We ran a mean-field microkinetic model on RPBE//rev-vdW-DF2 (worse than guessing on published processes) on thermal ALD of Mo on Mo(110) from MoOF4, then HI, then H2 (doses: 10 Pa for 2 s then 100 Pa for 10 s then 100 Pa for 10 s, with 5 s purges) (remark: this model missed its lab check; saturation is unsure, as dense layers rebuild the surface; etching; that may be false, as this functional puts deposition too far uphill) and found that its net Mo growth per cycle (400 °C) is -0.69 atoms/nm².

When the thermal ALD process for MoSi2 with MoBr4 as the first precursor and SiH4 as the second reactant on Si-terminated tetragonal MoSi2(112) (doses: 10 Pa for 2 s then 100 Pa for 10 s, with 5 s purges) is calculated with a mean-field microkinetic model on RPBE//rev-vdW-DF2 (worse than guessing on published processes) (remark: this model missed its lab check; growth from the precursor alone may be false; some by-products' volatility is assumed; saturation is unsure, as dense layers rebuild the surface; no growth of MoSi2; that may be false, as this functional puts deposition too far uphill; not yet steady), the net Mo growth per cycle (100 °C) is 0.00 atoms/nm² and the net Si growth per cycle (100 °C) is -0.0054 atoms/nm².

When MoO2Cl2/Si3H8 thermal ALD of Mo3Si (MoO2Cl2 dosed first) on Si-terminated Mo3Si(110) (doses: 10 Pa for 2 s then 100 Pa for 10 s, with 5 s purges) is calculated with a mean-field microkinetic model on rev-vdW-DF2 (worse than guessing on published processes) (remark: this model missed its lab check; some by-products' volatility is assumed; saturation is unsure, as dense layers rebuild the surface; no growth of Mo3Si, with solid SiO2 favoured; that may be false, as this functional puts deposition too far uphill; not yet steady), the net Mo growth per cycle (100 °C) is 0.015 atoms/nm² and the net Si growth per cycle (100 °C) is 0.030 atoms/nm².